Computed values

[r2SCAN] amorphous In-Ga oxide (In:Ga = 1:5), 13 non-hydroxyl O atoms (those within 4 Å of the defect) at interstitial H (charge -1; as a hydroxyl; nearest metals Ga at 2.3 Å, Ga at 2.6 Å, In at 2.7 Å, Ga at 2.8 Å and Ga at 3.1 Å) (remark: not checked against measurements; a learned potential made the glass; metals trap two of the electrons, and in HSE06 such forms are almost never as stable as charge +1; without the cell's charged background, about 0.2 eV higher per unit of positive charge): average initial-state O 1s core-level binding energy shift relative to the same atoms in the defect-free structure = -0.04 eV
[HSE06 on r2SCAN geometries] α-Ga2O3:Mo (R-3c) with Mo_Ga on 3.12% of Ga sites, 1.3×10²¹ cm⁻³, periodically repeated neutral dopants, lattice constants fixed at the undoped r2SCAN values, no SOC (remark: not checked against measurements): rms electron–impurity matrix element times supercell volume at momentum transfer 0.70 Å⁻¹, 1.31 eV from the band edge = 44 eV Å³